First-principles data

TiNi4H (titanium nickel hydride) [P4/mmm] by DFT (r2SCAN) -> magnetization M 0.0 μB per atom
Ba10Mg2Al2OsTa2W3O30 [Immm] by r2SCAN+U -> magnetization M 0.0 μB per atom
magnesium indium selenide [R-3m] by r2SCAN+rVV10 -> magnetization M 0.0 μB per atom
Cu2GaAl2 intermetallic [P-3m1] by DFT (r2SCAN) -> magnetization M 0.0 μB per atom
Al2Si7As2 [R3m] by DFT (r2SCAN) -> magnetization M 0.0 μB per atom
Na4BeN2 [R-3m] by DFT (r2SCAN) -> magnetization M 0.0 μB per atom
ordered Ta0.5Nb0.5O2 [Cmmm] by DFT (r2SCAN) -> magnetization M 0.0 μB per atom
K2Zn2As2Br [I4/mmm] by DFT (r2SCAN) -> magnetization M 0.0 μB per atom
Pd2Ga2O7 [P2/m] by DFT (r2SCAN) -> magnetization M 0.0 μB per atom
MgPdCu2H4 (magnesium palladium copper hydride) [I-42m] by hybrid DFT (HSE06) -> magnetization M 0.0 μB per atom
KIn4P4F24Br [I4] by DFT (r2SCAN) -> magnetization M 0.0 μB per atom
Pt2VO6 (platinum vanadium oxide) [C2/m] by r2SCAN+U -> magnetization M 0.0 μB per atom